r2SCAN predicts that the (010) face of Al4Mg2Sr3 (space group C2/m, #12) (9.6-Å-thick slab) has a work function of 3.25 eV.
PBEsol gives RbWCl6 (space group R-3m) (remark: without LO-TO splitting) a highest zone-center phonon frequency of 380 cm-1.
HSE12s gives the (100) face of HfO2 (space group Pmn2_1, #31) (5.1-Å-thick slab) an electron affinity of 2.00 eV. In the lab, HfO2 (phase not stated) shows an electron affinity of 2.7 eV.
r2SCAN gives In4GaScN6 (space group Pmm2) a hole mass (harmonic mean over directions) of 0.312 m_e and an energy of mixing from Ga5ScN6 and In5ScN6 in the Pmm2 structure of 14.16 meV/atom.
r2SCAN predicts that a Se-on-As substitution (site 4 of 5) in ordered In0.2Ga0.8As (space group Cm, #8) (1 of 15 replaced) has a lattice constant a of 13.53 Å, a lattice constant b of 4.103 Å, a lattice constant c of 9.999 Å, a mean distance from the doped site to its 4 nearest neighbours of 2.615 Å and a change in volume per atom of 1.753 %.
HSE06 predicts that the (100) surface of CaAu2In2 (space group I4/mmm) (8.6 Å film) (remark: doubtful: it includes the strain energy of another functional's geometry) has a surface energy of 0.71 J/m2.
GAM predicts that a (010) film of Ba2PtAuAl4 (about 8 Å thick (on the ordered crystal's own axes)) has a density of states within about 0.2 eV of the Fermi level of 0.516 states/eV per atom.
HSE06 gives AgSbH5F (space group I4mm, #107) a density of states within about 0.4 eV of the Fermi level of 0.053 states/eV per atom.
SCC-DFTB (tight binding) gives the (110) face of Ag4Si (space group P-42_1c, #114) (7.7-Å-thick slab) (remark: doubtful) a density of states within about 0.2 eV of the Fermi level of 0.309 states/eV per atom.
PBEsol gives VNbZrHfN4 (space group P1, #1) a volume of 10.7 Å³/atom.
SevenNet-0 (machine-learned potential) predicts that V substituting for Ta in TaSnPtS6 (space group P1) (1 in 4) (remark: doubtful: it includes the strain energy of another functional's geometry) has a substitution energy of 0.57 eV.
HSE06 gives a Nb-on-Pt substitution (site 1 of 2) in Pt3VS8 (space group P-3m1, #164) (1 of 9 replaced) (remark: doubtful: the run may have ended in a false, metastable or unconverged electronic or spin state) a net spin moment of the cell of 2.26 μB.